Computed values

At the PBEsol level, the (001) Na$_{2}$AgCl$_{3}$ surface (I4/mmm) (film 8.3 angstroms in thickness) shows a VBM depth below vacuum of 4.6 eV.
At the HISS level, the (001) surface of MgNb2S4 (Pnnm) (8.4 Å film) shows a VBM depth below vacuum of 4.7 eV.